RPBE//rev-vdW-DF2 gives the surface reaction CHCHO_ads → C₂H₂_ads + O_ads on single-crystal Rh(100) an activation barrier from the adsorbed reactant of 1.15 eV.
rev-vdW-DF2 gives the reaction BH2OC(CH3)(CHC(CH3)(O))* → BHOC(CH3)(CHC(CH3)(O))* + H* on Mo(110) (remark: this method missed its lab check; a lower, chelated state may have been missed) an activation barrier from the adsorbed reactant of 0.35 eV.